amorphous Al2O3 on amorphous InGa3Zn2O8, O atom (bonded to 3 Al at 1.77 to 1.87 Å; 2.4 Å from the defect's centre; 5.3 Å into the amorphous Al2O3 from the other interface) at an O vacancy (charge 0; 5.2 Å into the amorphous Al2O3 from the interface) in a stack
functional: r2SCAN ΔSCF on HSE06 geometries
remark: atoms' shifts narrowly missed their lab check; one small model of the interface
O 1s core-level shift with respect to the mean binding energy in the interior of a-Al2O3 without the defect: -0.09 eV

bare (001) face of tetragonal-phase SrTiO3, terminated by a SrO plane, etch step CH3F(g) → CH3 (on 1 O) + F (on 2 Sr), with the surface's Ti-O parted (CH3F breaking its C-F bond), surface unit cell of 1.21 nm²
functional: r2SCAN+rVV10
fluorine-carbon distance in the transition-state geometry, for the bond that breaks: 1.87 Å
lower bound on the imaginary frequency of the transition state: 591 cm-1

Ni in place of Co at the Σ = 5 (310) symmetric tilt grain boundary (tilt axis [001]) in fluorite CoSi2, Γ = 1/0.89 atoms/nm²
functional: RPBE
remark: not checked against measurements; the host has moments that may be an artifact; the fracture surfaces are metastable
Rice-Wang strengthening energy per solute atom (positive = strengthening, negative = embrittling), solute in its most stable site on either fracture surface: -0.24 eV

hydrogenated amorphous silicon carbonitride (SiCN:H) with 21% H (modelled as Si46N32C26H28), one NH3 molecule, at one cell's bottleneck, in a ring of 7 Si, 2 C and 5 N atoms, centred 1.33 Å from the nearest atom of the undisturbed glass, closest contact H to H 1.70 Å, at the transition state
functional: r2SCAN+rVV10
remark: the glass is a bond-switching model; bonds of the glass change; for the intact gas, which may also react with the glass; counted from a lower form of the glass; a lower path may be missing
ω_harm of the guest (highest mode, fixed host): 3630 cm-1
2nd highest harmonic frequency of the guest (host atoms fixed): 3500 cm-1
3rd highest harmonic frequency of the guest (host atoms fixed): 3400 cm-1
4th highest harmonic eigenfrequency of the guest with the glass immobilised: 1640 cm-1
5th highest harmonic eigenfrequency of the guest with the glass immobilised: 1620 cm-1
6th highest harmonic eigenfrequency of the guest with the glass immobilised: 1140 cm-1

amorphous Ga2O3, reaction Ga-O + HF → Ga-F + H-O of one molecule with one Ga-O bond, at one 1.84 Å bond picked as typical, with the attacked Ga bonded to 5 O, and the leaving O to 3 Ga at angles of 99° and 129° to the bond, in the product
functional: r2SCAN+rVV10
remark: a learned potential made the glass; other bonds change too; the attacked bond doesn't fully break
d(Ga–O) between the attacked and leaving atoms: 2.02 Å
distance of the molecule's fluorine atom from the attacked gallium atom: 1.95 Å
distance between the F of the molecule and the transferred H: 3.20 Å
O(leaving)–H(transferred) distance: 0.98 Å

amorphous In-Ga oxide (In:Ga = 3:1), O atom (bonded to 3 In and 1 Ga; 2.19 Å from the defect) at interstitial H (charge -1; as a hydroxyl; nearest metals Ga at 2.4 Å, In at 2.6 Å, In at 2.7 Å, In at 2.8 Å and In at 2.9 Å)
functional: r2SCAN meta-GGA
remark: not checked against measurements; a learned potential made the glass; metals trap two of the electrons, and in HSE06 such forms are almost never as stable as charge +1; includes a lasting rearrangement of the glass; without the cell's charged background, about 0.2 eV higher per unit of positive charge; with the core hole its sign may differ
O 1s binding energy shift in the initial-state approximation, relative to the O mean in the pristine film: -0.50 eV
initial-state ΔBE(O 1s) vs. the same atom without the defect: -0.05 eV

bare Ir(111) facet, reaction NH2* → NH* + H* (ligand's decomposition on a metal; following NH3 → NH2* + H), surface cell area 1.02 nm²
functional: rev-vdW-DF2//r2SCAN+rVV10
remark: not checked against measurements
forward activation energy: 1.10 eV
E_a,rev: 1.12 eV

substrate-free 1L 2H-MoTe2 containing an intralayer Te interstitial
functional: r2SCAN+rVV10
remark: the same atoms are lower as another defect; such values missed their lab check
trap depth E_c − E_t (0/-1): 0.03 eV

MoCl4 + HBr → MoBrCl3 + HCl (gas-phase protonolysis)
functional: ωB97M-V//ωB97X-D3(BJ)
remark: this method missed its lab check on activation energies
activation enthalpy ΔH‡ at 298 K for the triplet pathway from isolated reactants: 52.2 kJ/mol

formation of RuH2(O)(PF3)3 and N2 from RuH2(PF3)3 and N2O by gas-phase O-atom transfer
functional: PBE0-D3(BJ)//ωB97X-D3(BJ)
remark: the same calculation in ωB97M-V missed its lab check on activation energies; a far lower saddle may exist
enthalpy change from the isolated reactants to the transition state of step 1 of 2 on the S = 1 surface at 298 K: 178.4 kJ/mol

Si0.75Ge0.25(001)/SiO2 heterostructure with the Si0.75Ge0.25 epitaxially strained to Si, O atom (bonded to 2 Si at 1.63 to 1.66 Å with an angle of 130°; 3.4 Å from the defect's centre; 0.8 Å into the amorphous SiO2 from the interface) at a Si dangling bond (backed by three Si) (charge 0; spin moment 1 μB; 0.8 Å into the Si0.75Ge0.25 from the interface) in a stack
functional: PBEsol ΔSCF on HSE06 geometries
remark: atoms' shifts narrowly missed their lab check; one small model of the interface; the alloy is an ordered stand-in; the mean of any spin-split line
O 1s core-level shift with respect to the mean binding energy in the interior of a-SiO2 without the defect: -1.14 eV

H-terminated Si(100)-(2×1) (one H per dimer atom), one impact of a neutral 50 eV Ar atom, 75° from the surface normal, b = 1.61 Å from H (1.4 Å above the top) and b = 0.75 Å from H (1.4 Å above the top), T_slab = 0 K, depth below the uppermost host atom, negative above
functional: r2SCAN molecular dynamics
remark: one trajectory, not a mean
instantaneous penetration depth of the projectile at 25.9 fs: -3.21 Å
instantaneous penetration depth of the projectile at 30.1 fs: -3.05 Å
instantaneous penetration depth of the projectile at 64.7 fs: -1.92 Å
instantaneous penetration depth of the projectile at 91.2 fs: -1.82 Å
instantaneous penetration depth of the projectile at 96.9 fs: -1.90 Å
instantaneous penetration depth of the projectile at 137.1 fs: -3.09 Å

boundary diffusion of P in hcp Ru along the (10-11)[1-210] symmetric tilt boundary
functional: r2SCAN meta-GGA
remark: this method missed its lab check
segregation energy, E_seg, with respect to the most stable bulk site in Ru (negative for attraction): -1.13 eV

amorphous 1:3:6 indium-gallium-zinc oxide, O atom (bonded to 1 In, 1 Ga and 2 Zn; 3.47 Å from the defect) (the higher in shift of 2 such) at an O vacancy with one H 3.6 Å away (charge -1; as H on metal; the missing O was bonded to 4 Zn; the metals nearest to the vacant site are Zn at 1.6 Å, In at 1.6 Å, Zn at 1.9 Å, Zn at 3.3 Å and Zn at 3.5 Å)
functional: r2SCAN meta-GGA
remark: not checked against measurements; a learned potential made the glass; metals trap two of the electrons, and in HSE06 such forms are almost never as stable as charge +1; without the cell's charged background, about 0.2 eV higher per unit of positive charge; with the core hole its sign may differ
O 1s binding energy shift in the initial-state approximation, relative to the O mean in the pristine film: 0.28 eV
initial-state ΔBE(O 1s) vs. the same atom without the defect: 0.14 eV

the reaction SiH2I2* → SiH2I* + I* on Si-terminated NiSi2(111) precovered with 7.8 Cl per nm², 1.15 nm² cell
functional: r2SCAN+rVV10//rev-vdW-DF2
remark: the same calculation in rev-vdW-DF2 missed its lab check on clean surfaces' barriers; the surface itself rearranges; the layer rearranges into a higher form than its reference, and a lower one may exist; the barrier may be too high, as the path starts above the reactants' lowest state
reverse activation barrier from the separately adsorbed products: 1.03 eV

GaN, Mn–vacancy defect pair (Mn_Ga–Vac_N), charge +3, spin 2, about Cs symmetry, nucleus: Ga with 4 N at 1.93 to 1.99 Å, 3.12 Å from the atom with the most spin, mean of 2 alike
functional: HSE06 hybrid DFT
remark: the isotropic part lacks core polarization
Fermi contact term for ⁶⁹Ga: 15.8 MHz
b(⁶⁹Ga) (axial hf term, A∥ = a + 2b): 1.18 MHz

wurtzite AlN in P63mc, Ga on Al's site next to a vacancy of Al, charge -2, spin 1/2, about Cs symmetry, nucleus: Al with 4 N at 1.86 to 1.90 Å, 1.86 Å from the atom with the most spin, mean of 2 alike
functional: r2SCAN on HSE06 geometries
²⁷Al quadrupolar coupling constant: 3.57 MHz
net spin within the atom's Voronoi cell: -0.002 electrons

gaseous InCl2(hfac), name: dichloro(hexafluoroacetylacetonato)indium
functional: G0W0@ωB97X-D3(BJ)//ωB97X-D3(BJ)
remark: not checked against measurements
BE of occupied level 2 (levels counted from the highest, degeneracies grouped): 11.9 eV
BE of occupied level 3 (levels counted from the highest, degeneracies grouped): 11.9 eV
BE of occupied level 4 (levels counted from the highest, degeneracies grouped): 12.0 eV
BE of occupied level 5 (levels counted from the highest, degeneracies grouped): 12.3 eV
BE of occupied level 6 (levels counted from the highest, degeneracies grouped): 13.0 eV
BE of occupied level 7 (levels counted from the highest, degeneracies grouped): 13.2 eV

(OH + H)/Si0.5Ge0.5(100) (one Si–OH and one Ge–H per dimer, alternate sides of the row), etch step (*Ge)2(*GeH)Si(OH) + H2O(g) + H2O(g) → (*Ge)(*GeH)Si(OH)2 + *GeH + H2O(g) (H2O breaking the Si-Ge back bond, with a second H2O as the proton's relay), 1.22 nm² slab cell, reaction at the Si with starting bonds of 1.66 Å to O and 2.39, 2.39 and 2.46 Å to Ge, of which the 2.39 Å one is cleaved
functional: transition-state theory on HSE06-D3(BJ)//r2SCAN+rVV10 with a ωB97M-V cluster correction
remark: r2SCAN+rVV10 missed its lab check on barriers; one random arrangement of the alloy
log10 of the rate constant in s⁻¹ for reaction from the adsorbed state at 25 °C: -15.7
log10 of the rate constant in s⁻¹ for reaction from the adsorbed state at 250 °C: -4.1
log10 of the rate constant in s⁻¹ for reaction from the adsorbed state at 600 °C: 2.0

reaction of the HF2⁻ anion with AlF2(H2O)–OAl(OH)2(H2O) (model compound for Al2O3) that cleaves the Al–O linkage in water, explicit solvation by 3 further H2O, 1 mol dm⁻³ etchant, mechanism in which the metal first coordinates the new ligand
functional: ωB97M-V/SMD//B3LYP-D4
remark: this method missed its lab check; includes the metal's uptake of water; the metal may hold too few waters; forms with a further bridge, which can be much lower, were left out
Gibbs free energy of association of the separated reactants into the reactant complex at 25 °C: -37.8 kJ/mol
Gibbs free energy of the first transition state (Al-F bond formation and 2 H transfers) relative to the separated reactants at 25 °C: -7.7 kJ/mol
Gibbs free energy of the second intermediate (bond intact, new non-water ligand on the metal) relative to the separated reactants at 25 °C: -78.2 kJ/mol

α-cristobalite SiO2(101) with 4.9 single silanols per nm², O atom (in C4H13MoN2O; bonded to H and Mo; accepting 2 H bonds from O) of the adsorbed product of the step O-Mo(NMe2)3* + H2O → O-Mo(NMe2)2(OH)* + HNMe2 (earlier: Mo(NMe2)4 binds at O-H and loses NMe2 as HNMe2), coverage 0.61 per nm²
functional: r2SCAN ΔSCF on r2SCAN+rVV10 geometries
remark: not checked against measurements; not fully relaxed in its magnetic state; the product may have lower forms
O 1s BE shift from O with 2 bonded H neighbors in H2O vapor: -2.36 eV
initial-state component of the O 1s binding energy shift with respect to O coordinated by 2 H atoms in gaseous H2O: 0.57 eV
O 1s final-state shift (screening part only) vs. O bonded to 2 H in H2O(g): -2.93 eV

gas-phase dissociation RuH(hfac)(CO)2 → RuH(hfac)(CO) + CO, hfac: hexafluoroacetylacetonato
functional: PBE0-D3(BJ)//ωB97X-D3(BJ)
remark: not checked against measurements
energy required to break the bond at T = 0 K: 2.48 eV

m-HfO2(-111) bearing 2.3 nm⁻² terminal and 2.3 nm⁻² bridging OH, then with F substituted for OH at 3.1 nm⁻², recoil ejection of Hf from the surface, kick along the outward normal to the Hf atom, which has 6 Hf-O and 1 Hf-F bonds to the surface and lies 2.01 Å below the highest atom, 1.31 nm² cell at 0 K, one trajectory after a recoil of 24.01 eV, the departing fragment being the kicked atoms with any ligands that hung on them, less any that have broken away
functional: r2SCAN molecular dynamics
peak retarding force on the leaving fragment: 8.37 eV/Å
Δz of the departing fragment at the maximum restoring force: 2.00 Å

NiAl in Pm-3m, H-O pair (interstitial H and O off-centre on a vacant Ni site), CsCl type structure, 108-site supercell, 4.10 Å apart, sharing no host neighbours, H beside 2 Ni, O beside 4 Al and 1 Ni
functional: r2SCAN meta-GGA
O off-site displacement: 1.17 Å

amorphous GaZnO_x (Ga/Zn = 1/2), O atom (bonded to 4 Zn; 3.11 Å from the defect) at an O vacancy holding one H (charge -1; as H on metal; the missing O was bonded to 1 Ga and 3 Zn; nearest metals Zn at 1.8 Å, Zn at 1.9 Å, Ga at 2.3 Å, Zn at 2.4 Å and Zn at 3.3 Å)
functional: r2SCAN meta-GGA
remark: such values missed their lab check; a learned potential made the glass; metals trap two of the electrons, and in HSE06 such forms are almost never as stable as charge +1; includes a lasting rearrangement of the glass
¹⁷O quadrupolar coupling constant C_Q: 2.87 MHz
EFG asymmetry parameter η: 0.41

amorphous GaZnO_x (Ga/Zn = 1/5), O atom (bonded to 3 Zn; 3.47 Å from the defect) at interstitial H (charge +1; as a hydroxyl; nearest metals Zn at 2.4 Å, Zn at 2.5 Å, Zn at 2.6 Å, Zn at 2.8 Å and Zn at 2.8 Å)
functional: LAK on r2SCAN geometries
remark: such values missed their lab check; a learned potential made the glass
¹⁷O quadrupolar coupling constant C_Q: 4.79 MHz

amorphous 1:1:4 indium-gallium-zinc oxide, Ga atom (neighbours O at 1.83, 1.84, 1.84 and 1.87 Å; nearest metal Zn at 3.07 Å), pristine, quenched model 5
functional: LAK ΔSCF on r2SCAN geometries
remark: not checked against measurements; a learned potential made the glass
ΔE_B(Ga 2p) with respect to the pristine-film Ga average: 0.18 eV

aqueous-phase Br2 oxidation of the Ge-H bond in the GeH(GeH3)2-H cluster model of Ge, 3 additional explicit water molecules, 1 M etchant, single-step oxidation
functional: ωB97M-V/SMD//B3LYP-D4
remark: this method missed its lab check
E_elec(PC) rel. to isolated reactants: -277.9 kJ/mol

[Cr(C2O4)2(H2O)2]⁻(aq), octahedral, quartet, ligand bound by 4 carboxyl O; ligand, in any protonation state: oxalate
functional: B3LYP-D4/C-PCM with no outer waters
remark: a structure keeps a stray imaginary mode
shortest Cr–ligand bond distance among the carboxyl O donors: 1.953 Å
longest bond distance between Cr and a carboxyl O of the ligand: 1.968 Å
shortest Cr–O(water) distance: 2.053 Å
longest Cr–O(H2O) bond: 2.060 Å

single Zr adatom on the Cu(110) surface
functional: r2SCAN+rVV10
remark: this method missed its lab check on metal adatoms; one such structure, met by chance
adsorption energy from the free atom, once it has entered or rearranged the surface: -5.579 eV

single Ga adatom on the Al(111) surface
functional: r2SCAN+rVV10
remark: this method missed its lab check on barriers
E_d (hopping, easiest direction): 0.058 eV

Al(C2H5)Cl* → AlCl* + C2H5* step on Al-terminated D0₂₃ ZrAl3(110)
functional: harmonic transition-state theory on optB88-vdW//rev-vdW-DF2
remark: the same calculation in rev-vdW-DF2 missed its lab check on barriers
log10(k_f/s⁻¹) at 200 °C: 8.0
log10(k_f/s⁻¹) at 300 °C: 8.8
log10(k_f/s⁻¹) at 400 °C: 9.3
log10 of the site-normalized backward rate constant in s⁻¹ at unit coverages, 300 °C: 11.7